Computed values

KNbS2 (P63/mmc) | rev-vdW-DF2 | total magnetic moment per atom 0.00 μB/atom
Mg3MoN4 (Pmn21) | r²SCAN | theoretical density 3.65 g/cm^3 | decomposition energy (negative if stable) -82 meV per atom | cohesive energy 4.74 eV per atom
LiScCl4 (P2/m) | HSE | calculated bandgap energy 4.52 eV
YPbH (P-6m2) | r²SCAN | theoretical density 8.15 g/cm^3 | decomposition energy (negative if stable) -8 meV per atom | cohesive energy 3.75 eV per atom | Fermi-level density of states 0.222 per eV per atom